Calculated properties

Sc4C2As(130) surface (space group Cmcm, no. 63), terminated by As over Sc
functional: r2SCAN meta-GGA
vacuum work function: 3.48 eV

Na14LiBa14N6 (space group Fm-3m), (110) surface, ending in 2 Ba over half a plane of Na and 2 Ba
functional: r2SCAN meta-GGA
vacuum work function: 2.33 eV

LaMnIrGe2(103) surface (space group I-4m2, no. 119), terminated by Mn over Ge
functional: r2SCAN meta-GGA
vacuum work function: 3.51 eV

DyPdIn(11-20) surface (space group P-62m, no. 189), terminated by 2 In over 3 Pd
functional: r2SCAN meta-GGA
vacuum work function: 3.96 eV

ordered Hf0.5Ti0.5PdCuIn(101) surface (space group P-4m2, no. 115), terminated by 2 In over 2 Pd
functional: r2SCAN meta-GGA
vacuum work function: 4.17 eV

Nb4CoP (space group P4/mcc), (001) surface, ending in half a plane of CoP over 4 Nb
functional: r2SCAN meta-GGA
vacuum work function: 4.22 eV

Mo3Se4(10-11) surface (space group R-3, no. 148), terminated by Se over Se and Mo
functional: r2SCAN meta-GGA
vacuum work function: 5.30 eV

L12 ZrPt3 (space group Pm-3m), (100) surface, ending in half a plane of Pt over ZrPt
functional: r2SCAN meta-GGA
vacuum work function: 4.78 eV

LaAg2In (space group Fm-3m), (100) surface, ending in half a plane of Ag over LaIn
functional: r2SCAN meta-GGA
vacuum work function: 3.74 eV

Fe2NiPd (space group P4/mmm), (100) surface, ending in FePd over FeNi
functional: r2SCAN meta-GGA
vacuum work function: 4.53 eV

TbZn3(100) surface (space group Pnma, no. 62), terminated by a half-occupied layer of Zn over Zn and Zn
functional: r2SCAN meta-GGA
vacuum work function: 4.15 eV

Pt6B(010) surface (space group C2/c, no. 15), terminated by 4 Pt over 2 Pt
functional: r2SCAN meta-GGA
vacuum work function: 5.27 eV

BaLa5Te8(101) surface (space group I-4, no. 82), terminated by a half-occupied layer of Te over Ba
functional: r2SCAN+rVV10
vacuum work function: 3.23 eV

Co5Ga3(110) surface (space group Cmmm, no. 65), terminated by CoGa over 2 Co
functional: r2SCAN meta-GGA
vacuum work function: 4.59 eV

ordered In0.7Ga0.3(010) surface (space group P-1, no. 2), terminated by Ga over In
functional: r2SCAN meta-GGA
vacuum work function: 4.16 eV

NiPd3Si4(100) surface (space group P21/m, no. 11), terminated by a half-occupied layer of Si over Si, Si and Ni2Pd2
functional: r2SCAN meta-GGA
vacuum work function: 4.85 eV

Pu2Pt2In(110) surface (space group P4/mbm, no. 127), terminated by a half-occupied layer of Pu over Pt
functional: r2SCAN meta-GGA
vacuum work function: 3.17 eV

Y3ZrZn4(100) surface (space group P4/mmm, no. 123), terminated by 4 Zn over Y3Zr
functional: r2SCAN meta-GGA
vacuum work function: 4.16 eV

Zr23S32(010) surface (space group P1, no. 1), terminated by S (out of Zr6S8) over Zr4S6 (out of Zr5S8) and S
functional: r2SCAN meta-GGA
vacuum work function: 4.53 eV

CuPSe (space group Pnma), (011) surface, ending in CuP over Se
functional: r2SCAN meta-GGA
vacuum work function: 5.31 eV

SrMg2MnN4(010) surface (space group Pmn21, no. 31), terminated by Mg2N2 over N
functional: r2SCAN meta-GGA
vacuum work function: 2.75 eV

ordered Zr0.5Ti0.5NiCuAl(001) surface (space group P-4m2, no. 115), terminated by ZrAl over NiCu
functional: r2SCAN meta-GGA
vacuum work function: 3.80 eV

EuRh2 (space group Fd-3m), (111) surface, ending in Eu over 3 Rh
functional: r2SCAN meta-GGA
vacuum work function: 1.95 eV

ScCo3C(110) surface (space group Pm-3m, no. 221), terminated by 2 Co over ScCoC
functional: r2SCAN meta-GGA
vacuum work function: 4.24 eV